With rev-vdW-DF2, we obtain for SiH4/Si-terminated TaSi2(10-12) with an Cl precoverage of 9.2 nm⁻² (slab area 1.53 × 10⁻¹⁴ cm² per cell) (remark: the surface itself rearranges; an adsorbed state may be short-lived; the layer has a lower arrangement that the search missed; may include a further rebuilding of the surface; the layer is metastable) a Si–H bond length in the adsorbate of 1.49 Å.